| Compound | Symmetry | System | Functional | Remark | Result |
|---|---|---|---|---|---|
| HfRhSi | P6̄2m | - | PBEsol | - | G 99 GPa; Young's modulus (Y) 257 GPa |
| Sb₂TeS₂ | R3m | - | r²SCAN+rVV10 | - | calculated E_gap 0.80 eV |
| potassium metaantimonate | R3̄ | - | r²SCAN+rVV10 | - | B_0 82 GPa |
| In₂Sb₂Te₅ | R3̄m | - | r²SCAN+rVV10 | - | G 16 GPa; Young's modulus (Y) 39 GPa |
| MgNiO2 | P4/mmm | temperature: 300, grain: 20 | Boltzmann equation in r²SCAN+U | without scattering by spins | average lattice thermal conductivity at 300 K from the Boltzmann transport equation with r2SCAN+U 45.35 W/m-K; r2SCAN+U BTE phonon thermal conductivity κ_ph in the direction of poorest heat conduction at 300 K 42.57 W/m-K; lattice thermal conductivity anisotropy κ_max/κ_min at 300 K (r2SCAN+U, BTE) 1.10; orientationally averaged lattice contribution to the thermal conductivity for a crystallite size of 20 nm at 300 K (DFT+U, r2SCAN functional) 11.4 W/m-K |
| Fe₄Co₄Al₅Si₃ | P4̄3m | - | r²SCAN | - | ΔH_f -0.41 eV/atom |
| BaAu₂O₄ | I4₁/a | - | r²SCANh | - | magnetization M 0.00 μB per atom |
| ScHf₂Ir₂PtSnBiTe | Imm2 | - | r²SCAN | - | magnetization M 0.00 μB per atom |